First-principles data

At the r²SCAN level, Si incorporated on the Be sublattice in tetragonal BeO [P4₂/mnm] (on 1 of 16 sublattice sites) shows a strong-absorption edge at α = 10 × 10⁴ cm⁻¹ of 4.032 eV, a reflectivity at 589 nm of 7.935 %, a refractive index at 589 nm of 1.784, a 589 nm extinction coefficient of 0.000, a refractive index at 193 nm of 1.831 and a 193 nm extinction coefficient of 0.047.

At the GGA-PBEsol level, rhombohedral Ba₃SiS₄O [R3m] shows a strong-absorption edge at α = 10 × 10⁴ cm⁻¹ of 3.295 eV, a reflectivity at 589 nm of 17.65 %, a refractive index at 589 nm of 2.449, a 589 nm extinction coefficient of 0.000, a refractive index at 193 nm of 2.086 and a 193 nm extinction coefficient of 1.916.

According to GGA-PBEsol, Mg4Cd3Hg3S2Se8 [Pm] has a strong-absorption edge at α = 10 × 10⁴ cm⁻¹ of 2.096 eV, a reflectivity at 589 nm of 25.10 %, a refractive index at 589 nm of 2.922, a 589 nm extinction coefficient of 0.473, a refractive index at 193 nm of 2.102 and a 193 nm extinction coefficient of 1.616.

According to r²SCAN, Ta2NbVO10 [P-4m2] has a strong-absorption edge at α = 10 × 10⁴ cm⁻¹ of 3.340 eV, a reflectivity at 589 nm of 17.05 %, a refractive index at 589 nm of 2.406, a 589 nm extinction coefficient of 0.000, a refractive index at 193 nm of 2.084 and a 193 nm extinction coefficient of 1.422.